Calculated properties

α-SiO2(0001) (quartz) bearing 9.7 geminal Si-OH groups per nm², ordered monolayer of the silanetriol C11H26O4Si (O-H* + R-Si(OH)3 → O-Si(OH)2R* + H2O, R = 11-hydroxyundecyl), 4.87 molecules/nm², 1 per cell by r²SCAN+rVV10 on rev-vdW-DF2 geometries (remark: this kind of calculation missed its lab check; such changes were mostly too negative; the silanes aren't cross-linked; includes a rearrangement of the surface) => coating-induced vacuum level shift without band bending -0.92 eV
amorphous InGaZnO4, In atom (neighbours O at 2.09, 2.11, 2.14, 2.20, 2.23 and 2.37 Å; nearest metal In at 3.02 Å; 4.89 Å from the defect) at an O vacancy (charge +1; the missing O was bonded to 1 Ga and 2 Zn; nearest metals Zn at 1.8 Å, Zn at 2.6 Å, Ga at 3.5 Å, Zn at 3.6 Å and Zn at 3.6 Å) by r²SCAN (remark: not checked against measurements; a learned potential made the glass; it may ionize in a larger cell; this method's Ga and In couplings were 30 to 70% too small in two measured radicals; the isotropic part lacks core polarization; this form is never the stable one in HSE06) => isotropic hyperfine parameter a for In-115 42.4 MHz, ¹¹⁵In A-tensor principal value (smallest by absolute value) 41.1 MHz, ¹¹⁵In HFCC (intermediate-magnitude principal component) 41.3 MHz, ¹¹⁵In hyperfine interaction along the principal axis of strongest coupling 44.9 MHz
otherwise hydrogen-terminated Si(001) 2x1 surface, reaction AsH3(g) → AsH2* + H* (dissociative adsorption) at neighbouring atoms of two dimers in one row (bare Si and bare Si), A = 2.36 nm² per surface cell by r²SCAN+rVV10 => ZPE shift of the initial-state adsorption energy (before reaction) 0.07 eV, change in the product's energy relative to the separated reactants on including ZPE 0.06 eV
bare Ru(0001), reaction HfCl4 → HfCl3* + Cl* at a full inhibitor layer of 2,2,6,6-tetramethyl-3,5-heptanedione (enol) (bound by Hthd → C11H19O2* + ½ H2; 1.9 per nm²), 1.57 nm² cell, gas at 10 Pa by transition-state theory on r²SCAN+rVV10 (remark: not checked against measurements; a higher saddle may lie on the way; other bonds change too; the inhibitors move aside, over an unknown barrier; with estimated vibrations) => log10 k_r (reverse reaction, k_r in s⁻¹) at 250 °C 4.5, log10 of the reactive sticking coefficient at 250 °C 0.0
the reaction Mo(CH2CHCH2)Cp(CO)2* → Mo(CH2CHCH2)(CO)2* + (Cp)* on Mo(110) precovered with 1.7 (Cp) per nm², 1.75 nm² cell by optB88-vdW//rev-vdW-DF2 (remark: the same calculation in rev-vdW-DF2 missed its lab check on clean surfaces' barriers; an adsorbed state may be short-lived; a lower path may have been missed; only an estimate, as no saddle converged; DFT didn't follow the whole path) => forward activation barrier from the adsorbed reactant 2.58 eV
atomic F adsorbed on amorphous Si2N2O with 1.7 NH2, 3.4 OH and 3.4 NH per nm², 0.85/nm² coverage by HSE06-D3//r²SCAN+rVV10 (remark: not checked against measurements; one small patch, and a learned potential made the glass; the surface is metastable, as it has a lower form; a bond of the surface opens) => adsorbate binding energy E_b (more negative = stronger binding) -3.19 eV, adsorption energy relative to ½ F2 -2.42 eV
unsupported 6-cation-layer ZrO2 (110) slab cleaved from the tetragonal P42/nmc phase, indexing cell 3.6 Å × 3.6 Å × 5.2 Å, O-to-NH substitution density of 2 per 26 Å² per side by one-shot HSE06 on r²SCAN+rVV10 orbitals and geometries (remark: not checked against measurements; it may have no barrier to the lower form; only metastable) => surface energy (mean of both faces, relative to the crystal and free NH3 and H2O at 0 K) 2.8 J m⁻², relative energy (references: monoclinic P21/c bulk, free NH3 and free H2O, 0 K) 863.2 meV per cation, E_sub per O replaced by NH (referenced to the clean slab, NH3 consumed, H2O formed, negative if favored) 0.826 eV
Ta (Im-3m), in biaxial tension in (111), equal strains in the plane, free along its normal by GGA-PBEsol (remark: past the first instability in r2SCAN) => mean in-plane Cauchy stress at a biaxial strain of 8% 17.6 GPa, mean in-plane Cauchy stress at a biaxial strain of 10% 21.7 GPa, mean in-plane Cauchy stress at a biaxial strain of 12% 25.4 GPa, mean in-plane Cauchy stress at a biaxial strain of 14% 28.7 GPa, mean in-plane Cauchy stress at a biaxial strain of 16% 31.4 GPa, mean in-plane Cauchy stress at a biaxial strain of 18% 33.4 GPa